Calculated properties

the insertion ScCl3(g) + SiF2(g) → Sc(SiClF2)Cl2(g) was studied in ωB97X-D3(BJ) (remark: the bond is only partly broken in the product), where its Hirshfeld (stockholder) charge of scandium in the product equals 0.51 e and its Hirshfeld (stockholder) charge of silicon in the product equals 0.38 e. the insertion ScCl3(g) + SiCl2(g) → Sc(SiCl3)Cl2(g) was studied in ωB97X-D3(BJ), where its Hirshfeld (stockholder) charge of scandium in the product equals 0.49 e and its Hirshfeld (stockholder) charge of silicon in the product equals 0.21 e.